- MgRuB2 [Pnma]: r²SCAN electrons per atom (filled shells, Ru 4d) 7.3, band centre from the Fermi level (filled shells, Ru 4d) -3.28 eV, electrons per atom (filled shells, B 2p) 2.7, band centre from the Fermi level (filled shells, B 2p) -4.65 eV